DFT results

hexagonal BiO₄P in P3₁21 by DFT-r2SCAN → formation energy -2.08 eV/atom [experimental value: BiO4P (monoclinic, P21/c): formation enthalpy -1173 kJ/mol]
MgMn3CoNi3 in Pmmm by DFT-r2SCAN → formation energy -0.23 eV/atom
In₂SrTe₆W in P1 by DFT-r2SCAN → formation energy -0.65 eV/atom
Br₃F₅ in Cm by r2SCAN+rVV10 → formation energy -0.78 eV/atom
LaYMo2N6 in P1 by DFT-r2SCAN → formation energy -1.06 eV/atom
ThMn2Al2 in I4/mmm by DFT-r2SCAN → formation energy -0.30 eV/atom
rutile F₂Fe in P4₂/mnm by r2SCAN+U → formation energy -2.54 eV/atom [experimental value: formation enthalpy -711.3 kJ/mol (298 K)]
PdSiV in Pnma by DFT-PBEsol → formation energy -0.56 eV/atom
BiCu₂InTe₄ in R3̄m by r2SCAN+rVV10 → formation energy -0.18 eV/atom
WMo2O7 in P21/c by r2SCAN+rVV10 → formation energy -2.18 eV/atom
Ga2Sb2S in R-3m by rev-vdW-DF2 → formation energy -0.06 eV/atom
Cu₂Hg₂Se₅Sn in P4/mmm by r2SCAN+rVV10 → formation energy -0.15 eV/atom
Ba₄Ir₂MgO₁₂Zn in P2₁/m by DFT-r2SCAN → formation energy -2.13 eV/atom
K₂Si₈Sr₃ in P4̄3m by DFT-r2SCAN → formation energy -0.20 eV/atom
Cu2Ge2MoTe5 in P1 by r2SCAN+rVV10 → formation energy -0.12 eV/atom
AlOs₃Tc₄ in P6̄m2 by DFT-r2SCAN → formation energy -0.06 eV/atom
AgMnSbO4F2 in P-1 by r2SCAN+U+rVV10 → formation energy -1.74 eV/atom
BrPb₂Sb in R3̄m by r2SCAN+rVV10 → formation energy -0.43 eV/atom
CuO₆Sc₂Te in Cm by r2SCAN+rVV10 → formation energy -2.39 eV/atom
Au₃LaZn₅ in Pnma by DFT-r2SCAN → formation energy -0.46 eV/atom
NbO₆SrV in C2 by DFT-r2SCAN → formation energy -2.98 eV/atom
KMgCoFe3O8 in P3 by DFT-HSE06 → formation energy -1.61 eV/atom
Mo₂O₇Si in P1̄ by r2SCAN+rVV10 → formation energy -2.29 eV/atom
Al₄CoFe in F222 by DFT-r2SCAN → formation energy -0.26 eV/atom